H-covered Ge(111) with one adatom bound to each topmost Ge, etch step (*Ge)SiBr3 + HF(g) + H2O(g) → *GeH + H2O(g) + SiBr3F(g) (HF breaking the last Si-Ge back bond, with H2O as the proton's relay), periodic slab with a lateral area of 1.25 nm² | r2SCAN+rVV10 (remark: the saddle covers only a later part of the step) | change in the cell's outward dipole (at the transition state, from the surface before the step): 0.31 e Å | Hirshfeld charge of the reacting Ge atom (at the transition state): -0.08 e | Hirshfeld charge of the reacting Si atom (at the transition state): 0.33 e | Hirshfeld charge of the reacting F atom (at the transition state): -0.18 e | Hirshfeld charge of the reacting O atom (at the transition state): -0.08 e
(0001)-oriented β-Si3N4 covered by NH2 and NH species at respective areal densities of 6.0 and 6.0 per nm², etch step (*N)2(*NH)SiCl + H2O(g) → (*N)2(*NH)Si(OH) + HCl(g) (H2O replacing Cl), periodic slab with a lateral area of 1.50 nm² | r2SCAN+rVV10 (remark: the saddle may be that of another motion) | change in the cell's outward dipole (at the transition state, from the surface before the step): -0.56 e Å
SiO2(101) (α-cristobalite, 4.9 single silanols/nm²), reaction O-Si(SiCl3)Cl2* + N2H4 → O-Si(SiCl3)Cl(NHNH2)* + HCl (co-reactant's ligand exchange; following O-H* + Si2Cl6 → O-Si(SiCl3)Cl2* + HCl; the grafted Si is bonded to one O of the surface; SiCl3 = trichlorosilyl), periodic cell with a 1.63 nm² cross section | r2SCAN+rVV10 | change in the cell's outward dipole (after the step, with any gaseous product gone, from the surface before the step): 0.20 e Å
(2×1)-reconstructed Si0.5Ge0.5(100) surface with each dimer atom terminated by one chlorine atom, etch step (*GeCl)(*Si)2SiCl + HCl(g) → (*GeCl)(*Si)SiCl2 + *SiH (HCl breaking the Si-Si back bond), initial d(Si–Cl) = 2.05 Å, d(Si–Si) = 2.34 and 2.36 Å, d(Si–Ge) = 2.47 Å at the reacting Si, 2.36 Å bond cleaved, 1.22 nm² supercell | r2SCAN+rVV10 (remark: one random arrangement of the alloy) | change in the cell's outward dipole (at the transition state, from the surface before the step): -0.04 e Å | Hirshfeld charge of the reacting Cl atom (at the transition state): -0.16 e | Hirshfeld charge of the reacting H atom (at the transition state): -0.04 e | change in the cell's outward dipole (with the products adsorbed, from the surface before the step): 0.02 e Å